Computed values

With DFT-LDA, we obtain for ordered PbS0.2Te0.8 (space group Imm2) (remark: doubtful) a hole mass (harmonic mean over directions) of 0.160 m_e.

With PBEsol+DMFT, we obtain for NbS (space group P-6m2) (-0.75% uniaxial strain along [1-100]) a calculated band gap of 0.0 eV.

With r2SCAN meta-GGA, we obtain for Mo3Co2Cu3 (space group R32) (in the unit cell of Mo3Ir2Cu3) a magnetic moment of 0.3 μB/atom.

Calculations on MgCd2Te3 (space group Cm) (Cm ordered phase) with MN12-SX yield a calculated band gap of 2.0 eV.

With PBEsol+DMFT, we obtain for PrRhNiGeSb (space group P4/nmm) a largest lasting moment of a d shell in the paramagnet of 0.084 μB, a largest instantaneous moment of a d shell of 1.175 μB and a mass enhancement of the quasiparticles of 1.118.

Calculations on C6H8N2O2 (space group P21/c) with HSE06+D3 yield a calculated smallest direct gap of 3.353 eV.

With DFT-LDA, we obtain for CdCrF6 (space group R-3) a largest spin moment on one atom of 1.798 μB.

Calculations on Sr2Ca4SeTe5 (space group C2/m) ([010] axis strained uniaxially by +1%) with r2SCAN meta-GGA yield a volume of 33 Å³/atom.